First-principles data

crystal & space group & system & method & remark & result \\
\hline
Fe5Co7 & #156 & Ru-for-Fe substitution (site 5 of 5), 20% Ru & GAM & - & N(E) within ~0.4 eV of E_F 1.117 states/eV per atom; degree of spin polarisation around E_F -62.42 %; total magnetic moment per cell 22.4 Bohr magnetons; largest on-site spin moment 2.713 Bohr magnetons \\
Ba2CaAl2P4 & #2 & Sc-for-Ca substitution, 1 in 4 & DFT-PBEsol & - & calculated E_gap (HOMO-LUMO) 0.000 eV \\
Nb4CoPt3Ge4 & #6 & - & DFT-r2SCAN & - & V/N 15 Å³/atom \\
Zn7S4Se3 & #160 & Te-for-Se substitution (site 1 of 3), 1 in 9 & DFT-HSE06 & - & calculated widest band gap in the vicinity of the Fermi level 2.260 eV; calculated E_gap (HOMO-LUMO) 2.260 eV \\
CuAl11 & #12 & - & SevenNet-l3i5 (machine-learned potential) & without LO-TO splitting & top zone-centre optical mode 281 cm⁻¹ \\
Ni2As & #225 & Ag-for-Ni substitution, 1 in 16 & r2SCAN+rVV10 & - & energy of substitution 1.4 eV \\
Ta4Ga2C & #55 & (100)-oriented surface, 10.8 Å film & r2SCAN+SOC & - & N(E) within ~0.2 eV of E_F 0.663 states/eV per atom \\
CaPtAl2 & #160 & (11-20)-oriented surface, 10.8 Å film & LDA+SOC & doubtful & N(E) within ~0.2 eV of E_F 0.448 states/eV per atom \\
BaCdOPo & #186 & (11-20)-oriented surface, 6.7 Å film & PET-MAD-S 1.6 (machine-learned potential) & - & surface energy σ 0.4 J m-2 \\
thortveitite-type calcium pyroarsenate & - & (110)-oriented surface, 16.6 Å film & DFT-r2SCAN & doubtful: the cells may differ in a second way, such as a distortion that only some of them made, so their differences needn't come from the stated change & surface energy σ 0.6 J m-2 \\
V4WIr5 & #123 & (110)-oriented surface, 7.7 Å film & DFT-HSE06 & doubtful: it includes the strain energy of another functional's geometry & surface energy σ 3.5 J m-2 \\
TiPd & P4/mmm & In substituting for Pd, 1 in 16 & DFT-PBEsol & - & energy of substitution 0.9 eV \\
Sc2RuNi & #123 & - & DFT-r2SCAN & doubtful & average Fermi velocity 4.066 10⁵ m/s \\
Mg2Rh2Si & #127 & (100)-oriented surface, 9.1 Å film & DFT-PBEsol & - & N(E) within ~0.2 eV of E_F 0.539 states/eV per atom \\
SrPtCuAs2 & P4/nmm & - & DFT-r2SCAN & - & cell length a 4.396 Å; lattice constant c 10.10 Å \\
Mg3La3Ir2Au & #189 & (10-10)-oriented surface, 13.1 Å film & SOGGA & - & calculated energy band gap 0.0 eV \\